Calculations on nitrogen incorporated on the oxygen sublattice neighboring a gallium antisite on the zinc site in GaInO$_{4}$Zn (P2/m) (Ga and Zn ordered in rows, charge 0, on the O site with 2 Ga at 1.89 to 1.90 Å and 2 Zn at 1.99 to 2.34 Å, atom: O with 1 Ga at 2.00 Å and 3 In at 2.17 to 2.19 Å, 2.0 Å from the defect) with r²SCAN yield a Bader charge of O (ground state) of -1.29 e and a change in the Bader charge of O (from the perfect crystal) of -0.01 e. Calculations on an O atom (bonded to O, and to 2 Ru of the surface) of intact adsorbed O2 on Ru(0001), with a full layer of H in fcc hollows (coverage 0.99 per nm²) with r2SCAN on r2SCAN+rVV10 geometries (remark: at best metastable, as a reacted form is lower; a bond of the surface opens) yield a Bader charge of O (ground state) of -0.43 e, a Bader charge of O (with the core hole, counting its charge) of -0.34 e and an adsorbate's gain of Bader electrons with the core hole (which overstates the charge transfer) of 0.82. Calculations on an O atom (bonded to Mo) of intact adsorbed MoO2Cl2 on bare monoclinic HfO2(001) (coverage 0.95 per nm²) with r2SCAN on r2SCAN+rVV10 geometries (remark: the surface is metastable, as it has a lower form; partly dissociated, with a bond stretched by over 18%; at best metastable, as a reacted form is lower; a bond of the surface opens) yield a Bader charge of O (ground state) of -0.71 e, a Bader charge of O (with the core hole, counting its charge) of -0.48 e and an adsorbate's gain of Bader electrons with the core hole (which overstates the charge transfer) of 0.36. With r²SCAN, we obtain for interstitial sodium neighboring carbon incorporated on the silicon sublattice in alpha-quartz O$_{2}$Si (P3$_{2}$21) (charge +1, atom: O with 1 C at 1.42 Å, 1 Si at 1.67 Å and 1 Na at 2.25 Å, 1.4 Å from the defect) a Bader charge of O (ground state) of -1.40 e and a change in the Bader charge of O (from the perfect crystal) of 0.23 e.